{"compound": "wurtzite GaN", "space_group": "P6₃mc, no. 186", "system": "Sc_Ga–Si_Ga pair, defect charge of +1", "method": "DFT (r2SCAN)", "N Bader charge averaged over 2 atoms located 3.5 Å from the center of the defect [e]": -1.65, "atoms-in-molecules (AIM) charge of one gallium atom 3.5 Å from the defect's center [e]": 1.62, "atoms-in-molecules (AIM) charge of one gallium atom 3.6 Å from the defect's center [e]": 1.61, "Ga Bader charge averaged over 4 atoms located 4.2 Å from the center of the defect [e]": 1.62, "atoms-in-molecules (AIM) charge of one gallium atom 4.8 Å from the defect's center [e]": 1.62}
{"compound": "(NH₂ + H)/AlN(101̄0) (one Al-NH₂ bond per top Al, one N-H bond per top N)", "system": "surface N atom (bonded to H and Al, and to Zr of the adsorbate; accepting an H bond from N, donating an H bond to N; level with the adsorbate-free surface's top heavy atom) beside the adsorbed product of the step N-H* + ZrCp(NMe2)3 → N-Zr(C5H5)(NMe2)2* + HNMe2, 1.08 nm⁻² coverage", "method": "r2SCAN on r2SCAN+rVV10 geometries", "remark": "the product may have lower forms", "ground-state Bader charge of N [e]": -1.76, "Bader charge of N with the core hole (hole charge included) [e]": -1.45}
{"compound": "F-terminated monoclinic HfO₂(001) (7.6 bridging F/nm²)", "system": "N atom (bonded to N) of intact adsorbed N2O, 0.95 nm⁻² coverage", "method": "r2SCAN on r2SCAN+rVV10 geometries", "remark": "one of several forms of this termination; the surface is metastable, as it has a lower form; less sure, as electrons probably drifted into a level that the hole pulls down", "Bader charge of N with the core hole (hole charge included) [e]": -0.14, "adsorbate's uptake of Bader electrons in response to core ionisation (overstates the charge transfer)": 0.24}